Computed values

When Zr2TaC2N (P-3m1) is calculated with r²SCAN, the rigidity modulus is 188 GPa and the Young's modulus (Y) is 459 GPa.
When a (0001)-oriented surface of Ti6C5N2 (P-3m1) is calculated with r²SCAN+rVV10, the E_vac − EF is 7.82 eV.
We ran r²SCAN on Sr2MgTeO6 (R-3) and found that its heat of formation is -2.55 eV atom⁻¹.
We ran r²SCAN on a (113)-oriented surface of AlZn2Zr (P4/mmm) and found that its surface formation energy is 1.87 J m⁻².